DFT results

Calculations on MnCoS (space group F-43m, No. 216) with GGA-PBEsol yield a K0 of 162 GPa.